[r²SCAN] amorphous InGaZnO4, O atom (bonded to 1 In, 1 Ga and 2 Zn; 2.88 Å from the defect) at an O vacancy holding one H (charge +1; as H on metal; the missing O was bonded to 1 In, 2 Ga and 1 Zn; nearest metals Ga at 1.9 Å, Zn at 2.1 Å, In at 2.3 Å, Ga at 2.5 Å and Ga at 2.9 Å) (remark: such values missed their lab check; a learned potential made the glass): ¹⁷O quadrupole coupling C_Q (eQV_zz/h) = 2.74 MHz, asymmetry ηQ of the quadrupole coupling tensor = 0.24